{"compound": "Cu6In3Sc2GaO12", "space_group": "P-31m", "method": "PBEsol", "ΔH_mix relative to Cu2InGaO4 (P-3m1) and Cu2InScO4 (P-3m1) [meV per atom]": 6.981}
{"compound": "Cu6Ga2In3O12Sc", "space_group": "P-31m, trigonal", "method": "PBE", "remark": "doubtful: it includes the strain energy of another functional's geometry", "ΔH_mix relative to Cu2InGaO4 (P-3m1) and Cu2InScO4 (P-3m1) [meV per atom]": 7.609}